{"compound": "tetragonal ZrV2Ru3", "space_group": "P4/mmm, tetragonal", "method": "DFT (r2SCAN)", "near-Fermi-level density of states (DOS, window half-width ≈ 0.2 eV) [states/eV per atom]": 0.833}
{"compound": "scheelite-type ScVO4", "system": "neutral vanadium vacancy (Vac_V), pure-element reservoirs, 24-atom supercell", "method": "DFT (r2SCAN)", "formation energy E_f [eV]": 15.79}
{"compound": "4H-Ag(10-11) slab", "space_group": "P63/mmc, hexagonal", "system": "4.2 Å slab", "method": "SCC-DFTB (tight binding)", "near-Fermi-level density of states (DOS, window half-width ≈ 0.2 eV) [states/eV per atom]": 0.415}
{"compound": "orthorhombic Pd6CuAl2(001) slab", "space_group": "Fmmm, orthorhombic", "system": "12.1 Å slab", "method": "DFT-LDA", "calculated band-gap energy [eV]": 0.00}
{"compound": "monoclinic V2Al3", "space_group": "C2/m, monoclinic", "system": "neutral vanadium antisite on the Al site (14-fold site), 30 atoms/cell", "method": "MS-B86bl", "near-Fermi-level density of states (DOS, window half-width ≈ 0.4 eV) [states/eV per atom]": 0.566}
{"compound": "lapieite (CuNiSbS3)", "system": "(001)-oriented surface, 12.1 Å slab", "method": "hybrid DFT (HSE06)", "specific surface energy [J/m2]": 0.19}
{"compound": "La3Cu4P4", "space_group": "Immm", "system": "neutral Cu vacancy (4-fold site), 33-atom cell, from the pure elements", "method": "hybrid DFT (HSE06)", "remark": "doubtful: it includes the strain energy of another functional's geometry", "formation energy E_f [eV]": 0.18}
{"compound": "tetragonal Mg3TiNi4(110) slab", "space_group": "P4/mmm, tetragonal", "system": "6.3 Å slab", "method": "DFT (r2SCAN)", "vacuum work function [eV]": 4.14}